{"compound": "orthorhombic BeP2", "space_group": "C222_1, orthorhombic", "method": "r2SCAN", "density [g/cm³]": 2.29, "cohesive energy [eV/atom]": 3.85, "measured": "BeP2 (phase not stated): density = 2.49 g/cm³"}
{"compound": "rhombohedral In3Ir4Sb3Te6", "space_group": "R3, rhombohedral", "method": "r2SCAN", "density [g/cm³]": 8.90, "energy above competing phases [meV/atom]": 63, "cohesive energy [eV/atom]": 3.95}
{"compound": "rhombohedral Li2WN2", "space_group": "R3m, rhombohedral", "method": "r2SCAN", "density [g/cm³]": 6.25, "energy above competing phases [meV/atom]": 44, "cohesive energy [eV/atom]": 4.94, "states at Fermi level [per eV per atom]": 0.08}
{"compound": "monoclinic HfVO4", "space_group": "P2_1/c, monoclinic", "method": "r²SCAN+U", "density [g/cm³]": 7.43, "energy above competing phases [meV/atom]": 79}
{"compound": "orthorhombic HfNbBi2", "space_group": "Pmma, orthorhombic", "system": "no spin", "method": "r²SCAN+D4", "density [g/cm³]": 10.95, "states at Fermi level [per eV per atom]": 0.351}
{"compound": "NaMgPb", "space_group": "P4/nmm", "method": "r2SCAN", "density [g/cm³]": 5.05, "energy above competing phases [meV/atom]": 12, "cohesive energy [eV/atom]": 2.09, "states at Fermi level [per eV per atom]": 0.39}
{"compound": "triclinic Mg4Al11Ge4BN20", "space_group": "P1, triclinic", "method": "r2SCAN", "density [g/cm³]": 3.81, "energy above competing phases [meV/atom]": 59, "cohesive energy [eV/atom]": 5.30}
{"compound": "trigonal In4S5", "space_group": "P-3m1, trigonal", "method": "r²SCAN+rVV10", "density [g/cm³]": 4.66, "cohesive energy [eV/atom]": 3.53, "states at Fermi level [per eV per atom]": 0.158}
{"compound": "SrMg2Si2O7", "space_group": "C2/c", "method": "r2SCAN", "density [g/cm³]": 3.36, "cohesive energy [eV/atom]": 6.00}
{"compound": "rhombohedral ordered In0.5Ga0.5F3", "space_group": "R-3, rhombohedral", "method": "r2SCAN", "density [g/cm³]": 4.77, "energy above competing phases [meV/atom]": -6, "cohesive energy [eV/atom]": 4.17}
{"compound": "cubic LiZr3TaN6", "space_group": "Ia-3, cubic", "method": "r2SCAN", "density [g/cm³]": 6.93, "energy above competing phases [meV/atom]": 220, "cohesive energy [eV/atom]": 6.43}
{"compound": "cubic LuNiAs", "space_group": "F-43m, cubic", "method": "r2SCAN", "density [g/cm³]": 9.70, "energy above competing phases [meV/atom]": 113, "cohesive energy [eV/atom]": 4.97}
{"compound": "orthorhombic Sr2In", "space_group": "Pnma, orthorhombic", "method": "r2SCAN", "density [g/cm³]": 4.08, "energy above competing phases [meV/atom]": 7, "cohesive energy [eV/atom]": 2.42, "states at Fermi level [per eV per atom]": 0.92}
{"compound": "columbite CuNb2O6", "method": "r²SCAN+U", "density [g/cm³]": 5.60, "energy above competing phases [meV/atom]": -5, "measured": "CuNb2O6 (phase not stated): density = 5.6 g/cm³"}
{"compound": "Ni5Si3", "space_group": "C2/c", "method": "r2SCAN", "density [g/cm³]": 7.02, "energy above competing phases [meV/atom]": 27, "cohesive energy [eV/atom]": 5.15, "states at Fermi level [per eV per atom]": 0.48}
{"compound": "rhombohedral BaYbFe6Pt2Sb24", "space_group": "R-3, rhombohedral", "method": "r2SCAN", "density [g/cm³]": 8.39, "cohesive energy [eV/atom]": 3.29}